{"formula": "HfO2", "sg": "Pca21", "case": "Al on Hf's site next to N on O's site, charge -1, spin 1/2, on the O site with 3 Hf at a mean 2.10 Å, about C1 symmetry, nucleus: Al with 5 O at 1.92 to 2.09 Å and 1 N at 1.97 Å, part of the defect, 1.97 Å from the atom with the most spin", "xc": "HSE06", "remark": "the electron may be partly the host's own; the isotropic part lacks core polarization", "principal ²⁷Al hyperfine value (smallest in size) [MHz]": -35.4, "principal ²⁷Al hyperfine value (middle in size) [MHz]": -37.9, "principal ²⁷Al hyperfine value (largest in size) [MHz]": -38.1}
{"formula": "BCl3 adsorbed on GaN(10-10), with one OH on each top Ga and one H on each top N", "case": "coverage 1.01 per nm², intact", "xc": "ωB97M-V//r²SCAN+rVV10", "remark": "not checked against measurements; at best metastable, as a reacted form is lower in r2SCAN+rVV10; a bond of the surface opens", "adsorption energy (negative if bound) [eV]": -1.71}
{"formula": "amorphous Si3N4 functionalized with NH2 (4.3/nm²) and NH (4.3/nm²)", "case": "etch step (*N)SiF3 + HF(g) + HF(g) → *NH + HF(g) + SiF4(g) (HF breaking the last Si-N back bond, with a second HF as the proton's relay; once the site has reacted with 2 HF), Si center with bond distances of 1.57, 1.58 and 1.59 Å to F and 1.68 Å to N before reaction, 1.68 Å bond cleaved, 1.16 nm² simulation cell", "xc": "r²SCAN+rVV10", "remark": "one patch of a glass that a learned potential made; one site of one small amorphous model; the reference surface relaxed to a lower form; the saddle covers only a later part of the step; the surface is metastable, as it has a lower form; so low a frequency is only rough", "lower bound on the transition state's imaginary frequency [cm-1]": 120}
{"formula": "amorphous multicomponent oxide with In, Ga and Zn cations in a mole ratio of 2:1:3", "case": "O atom (of a hydroxyl; neighbours Zn at 1.89 Å (which has 4 O), Zn at 2.04 Å (5 O), In at 2.30 Å (6 O); H at 0.970 Å; 0.97 Å from the defect) at interstitial H (charge +1; as a hydroxyl; nearest metals Zn at 2.3 Å, Zn at 2.4 Å, Ga at 2.5 Å, In at 2.9 Å and In at 2.9 Å), 1 eV broadening applied, energy calibrant: measured ZnO peak", "xc": "r²SCAN with half a core hole", "remark": "such values missed their lab check; a learned potential made the glass", "onset of the O K-edge absorption (where the cross-section reaches 0.25 Mb) [eV]": 534.34, "centroid of the O K-edge absorption (over 528 to 548 eV) [eV]": 540.42, "peak energy of the O K-edge absorption (1st of 4 peaks) [eV]": 536.5, "peak energy of the O K-edge absorption (2nd of 4 peaks) [eV]": 539.5, "peak energy of the O K-edge absorption (3rd of 4 peaks) [eV]": 542.1, "peak energy of the O K-edge absorption (4th of 4 peaks) [eV]": 545.3}
{"formula": "oxidative reaction of CH3C(O)OOH with the Si–H bond of SiH2(SiH3)–H (a molecular model of silicon) in aqueous medium", "case": "3 extra explicit waters, c(etchant) = 1 mol/L, oxidation in one step", "xc": "PBE0-D3(BJ)/SMD//B3LYP-D4", "remark": "this method missed its lab check", "Gibbs energy barrier at 25 °C (largest rise from the reactants or any minimum reached first) [kJ/mol]": 123.3, "log10 of the Eyring rate per bond in s⁻¹ (25 °C, 1 mol/L of etchant)": -8.8}
{"formula": "the reaction N2H4* → 2 NH2* on Rh(211) precovered with 1.7 (Cp) per nm²", "case": "1.78 nm² cell", "xc": "harmonic transition-state theory on r²SCAN+rVV10//rev-vdW-DF2", "remark": "the same calculation in rev-vdW-DF2 missed its lab check on clean surfaces' barriers; the search may have missed a lower arrangement of the layer; the slab's lower magnetic state isn't used", "log10 of the forward rate constant in s⁻¹ (200 °C)": 9.6, "log10 of the forward rate constant in s⁻¹ (300 °C)": 10.3, "log10 of the forward rate constant in s⁻¹ (400 °C)": 10.8, "log10 of the backward rate constant in s⁻¹ (300 °C, per site at unit coverages)": -11.5}
{"formula": "cubic La2O3", "sg": "Ia-3", "case": "P on La's site, on the 8a site with 6 O neighbours at a mean 2.45 Å", "xc": "r2SCAN", "Bader charge of the P atom (defect charge +2) [e]": 3.85, "Bader charge of the P atom (defect charge 0) [e]": 2.28}
{"formula": "monolayer of Ga2S2Se adopting the α-In2Se3 structure, layer sequence Se–Ga–S–Ga–S from top to bottom", "case": "coherent P reversal, clamped lattice, initial state: fourfold metal bottom, sixfold top, s = path length in all-atom coordinates, polar form = fourfold metal below", "xc": "r²SCAN+rVV10", "remark": "not checked against measurements", "energy relative to the start at s = 0.35 Å [meV per 5-atom cell]": 6.7, "energy relative to the start at s = 0.67 Å [meV per 5-atom cell]": 19.7, "energy relative to the start at s = 0.99 Å [meV per 5-atom cell]": 36.5, "energy relative to the start at s = 1.31 Å [meV per 5-atom cell]": 51.6, "energy relative to the start at s = 1.72 Å [meV per 5-atom cell]": 66.3, "energy relative to the start at s = 2.07 Å [meV per 5-atom cell]": 74.9}